the unimolecular decomposition of CHF2CF2CHF2(g) to CHF2CFCHF2(g) and F(g) (parent molecule: 1,1,2,2,3,3-hexafluoropropane) was studied in CCSD(T)//ωB97X-D3(BJ) (remark: not checked against measurements), where its bond dissociation energy at 0 K equals 5.06 eV.
In on Sn's site next to Sb on Sn's site in rutile SnO2 (P42/mnm) (charge +1, spin 1/2, about Cs symmetry) was studied in r²SCAN on HSE06 geometries, where its net spin on all the In atoms equals -0.01 electrons, its net spin on all the O atoms equals 1.03 electrons, its net spin on all the Sb atoms equals 0.00 electrons and its net spin on all the Sn atoms equals -0.03 electrons.
The (Hf_{Al} + Vac_{O}) complex in alpha-alumina (R-3c) (charge 0, spin 1/2, about C1 symmetry, nucleus: O with 4 Al at 1.86 to 2.02 Å, 3.01 Å from the atom with the most spin) was studied in DD-PBE0 on HSE06 geometries, where its isotropic ¹⁷O hyperfine coupling a equals -30.7 MHz, its axial ¹⁷O hyperfine coupling b (A∥ = a + 2b) equals -3.81 MHz, its quadrupole coupling eQVzz/h of ¹⁷O equals 2.61 MHz and its net spin on the atom (in its Voronoi cell) equals 0.029 electrons.
A freestanding 3.07 nm thick membrane with (111) surface orientation, made of scandium trialuminide (Pm-3m) (slab of 13 atomic layers, ordered O adlayer (3.5 atoms/nm²) on the top surface, 300 K, transport along [10-1], projected onto atomic spheres) was studied in DFT-r2SCAN, where its share of the ballistic conductance (on the adsorbed O) equals 0.8 %, its share of the ballistic conductance (layer 1 from the top, Al/Sc) equals 6.8 %, its share of the ballistic conductance (layer 2 from the top, Al/Sc) equals 7.4 %, its share of the ballistic conductance (layer 3 from the top, Al/Sc) equals 6.6 %, its share of the ballistic conductance (layer 4 from the top, Al/Sc) equals 7.2 % and its share of the ballistic conductance (layer 5 from the top, Al/Sc) equals 8.4 %.
An O atom (bonded to 2 In and 2 Zn; 3.35 Å from the defect) at an O vacancy holding one H (charge -1; as H on metal; the missing O was bonded to 2 In and 2 Zn; nearest metals In at 1.7 Å, In at 2.0 Å, Zn at 2.3 Å, Zn at 2.9 Å and Ga at 3.6 Å) in amorphous In-Ga-Zn oxide (In:Ga:Zn = 5:1:3) was studied in LAK on r²SCAN geometries (remark: such values missed their lab check; a learned potential made the glass; it may ionize in a larger cell; metals trap two of the electrons, and in HSE06 such forms are almost never as stable as charge +1), where its quadrupole coupling C_Q of ¹⁷O equals -0.96 MHz.
Interstitial zirconium atom at the Frank partial dislocation bounding an extrinsic stacking fault in silicon (Fd-3m) (Burgers vector 1/3⟨111⟩, line along ⟨110⟩, fault plane (111), core structure: 5/7 ring, with every atom fourfold, one defect per 15.4 Å of line) was studied in HSE06 on r²SCAN geometries (remark: not checked against measurements), where its transition level above the bulk valence band (0/-1, in the bulk) equals 1.07 eV.
A Zn atom (bonded to 4 O at 1.93 to 2.16 Å) in In-Ga-Zn oxide (amorphous, 2:1:3 metal atomic ratio) (quenched, defect-free, sample ID 4) was studied in HSE06 on r²SCAN geometries (remark: such values missed their lab check; a learned potential made the glass), where its quadrupole coupling C_Q of ⁶⁷Zn equals 22.6 MHz.
An H atom (neighbours Ga at 1.69 Å (which has 4 O), Zn at 1.72 Å (2 O); nearest O at 2.44 and 2.51 Å) at an O vacancy with one H 2.4 Å away (charge -1; as H on metal; the missing O was bonded to 1 In, 1 Ga and 2 Zn; the metals nearest to the vacant site are Zn at 1.5 Å, Zn at 1.6 Å, In at 2.0 Å, Ga at 3.0 Å and Ga at 3.6 Å) in amorphous In-Ga-Zn oxide (In:Ga:Zn = 1:1:2) was studied in LAK on r²SCAN geometries (remark: such values missed their lab check, which had only other elements; a learned potential made the glass; it may ionize in a larger cell; metals trap two of the electrons, and in HSE06 such forms are almost never as stable as charge +1; includes a lasting rearrangement of the glass), where its quadrupole coupling C_Q of ²H equals 0.072 MHz and its field-gradient asymmetry η equals 0.20.